First-principles data

DFT-LDA gives ordered TiSi0.5Ge0.5 [C2/m] (+1% biaxial strain in the (100) plane) a density of states within about 0.2 eV of the Fermi level of 0.578 states/eV per atom.

r2SCAN meta-GGA predicts that CdMoIr2 [P4/mmm] has a density of states within about 0.2 eV of the Fermi level of 0.515 states/eV per atom and a mean Fermi velocity of 6.367 10⁵ m/s.